[PBEsol ΔSCF on r²SCAN+rVV10 geometries] clean (111) surface of platinum, surface Pt atom (bonded to 9 Pt, and to 2 C of the adsorbate; 0.2 Å above the adsorbate-free surface's top heavy atom) beside intact adsorbed hexafluoroacetylacetone (enol), adsorption density 0.94 nm⁻² (remark: its lab check passed, but had no case like this): Pt 4f7/2 core-level binding energy relative to EF (calibrated against one experimental peak) = 71.52 eV, platinum 4f7/2 core-electron binding energy shift (ΔCEBE) from the same level in the substrate = 0.46 eV